GeSi<sub>2</sub>O<sub>6</sub> (C2, no. 5) by DFT (PBE) → calculated band gap 4.56 eV